compound & space group & system & method & remark & result \\
\hline
m-zirconium oxide & - & gallium on the zirconium site adjacent to an oxygen vacancy (Ga_Zr–V_O), charge -2, spin 1/2, on the O site with 3 Zr at a mean 2.09 Å, about C1 symmetry, nucleus: Zr with 6 O at 2.11 to 2.26 Å, with the most spin & r2SCAN on HSE06 geometries & not checked against measurements & quadrupolar coupling constant of ⁹¹Zr -49.6 MHz \\
ordered Hf0.5Zr0.5O2 & No. 7 & aluminum on the zirconium site adjacent to lanthanum on the hafnium site (Al_Zr–La_Hf), polar orthorhombic phase, Hf and Zr in alternate (001) planes, charge -1, spin 1/2, about C1 symmetry, nucleus: Zr with 7 O at 2.02 to 2.36 Å, 3.66 Å from the atom with the most spin & PBEsol on HSE06 geometries & this charge is never the stable one & quadrupolar coupling constant of ⁹¹Zr -28.9 MHz; spin density integrated over the atom's Voronoi cell 0.000 electrons \\